1. tetragonal In2K3Cl5 [#139]: TPSS (remark: doubtful: it includes the strain energy of another functional's geometry) E_form -1.50 eV/atom
2. tetragonal Sc2SbTe [#123]: rSCAN E_form -1.24 eV/atom
3. tetragonal NiMoTi2 [#123]: TM E_form -0.24 eV/atom
4. Al5Ni [P4/mmm]: PET-OMat-S (machine-learned potential) E_form -0.20 eV/atom
5. trigonal Ga3Hg3S3Te2Se [#157]: LDA E_form -0.31 eV/atom
6. rhombohedral ZrSi3CGe3 [#160]: HSE06 E_form 0.01 eV/atom
7. monoclinic Cd4STeSe2 [#7]: SevenNet-l3i5 (machine-learned potential) E_form -0.58 eV/atom
8. TiRhCuAl [F-43m]: PBEsol E_form -0.63 eV/atom
9. cubic CuNiTe [#216]: LDA E_form -0.11 eV/atom
10. monoclinic Ag2CuRbTeSe [#8]: MACE-MPA-0 (machine-learned potential) E_form -0.39 eV/atom
11. rhombohedral BaLi2Na2P2 [#166]: SG4 E_form -0.63 eV/atom
12. rhombohedral Zn2CdMg2Se5 [#160]: r²SCAN E_form -1.06 eV/atom
13. HfRuIrAl [F-43m]: PBEsol E_form -0.95 eV/atom
14. hexagonal Nb2TiN3 [#186]: HSE06 (remark: doubtful: it includes the strain energy of another functional's geometry) E_form -1.00 eV/atom
15. orthorhombic Al3In2As3P2 [#44]: r²SCAN E_form -0.54 eV/atom
16. orthorhombic Zn2Ca2Eu [#65]: SOGGA E_form -0.12 eV/atom